{"formula": "W2Mo2Se5Te3", "sg": "#156", "xc": "DFT-LDA", "remark": "doubtful: the gap is so narrow that the bands may be inverted", "electron effective mass [mₑ]": 0.68}
{"formula": "Nb2CGe", "sg": "#194", "case": "constrained to the Nb2CSn lattice", "xc": "PET-OMat-S (machine-learned potential)", "lowest Γ-point phonon frequency excluding acoustic modes (imaginary reported as negative) [cm⁻¹]": 57.91}
{"formula": "HfGeSi2O8", "sg": "#156", "xc": "PET-OMAD-S (machine-learned potential)", "mean atomic volume [Å3/atom]": 20.7}
{"formula": "hcp Ag", "case": "uniaxial strain ε = -1% along [0001]", "xc": "DFT-LDA", "density of states within about 0.2 eV of the Fermi energy [states/eV per atom]": 0.283, "energy relative to the unstrained structure [meV/atom]": 0.656, "uniaxial stress (tension positive) [GPa]": -1.373}